DFT results

ZrTiSi2 (space group P21/m) / DFT-PBE / ΔEf: -0.8 eV/atom
YBi2Pb (space group P4/mmm) / BLYP (remark: doubtful: it relaxed to a cell whose proportions differ from the given one's by over 8%) / ΔEf: -0.3 eV/atom